Calculated properties

ωB97M-V//PBE0-D3(BJ) run on the gas-phase reaction NbCl5 → NbCl4 + Cl (remark: not checked against measurements) finished: enthalpy of reaction at 298 K = 267.1 kJ/mol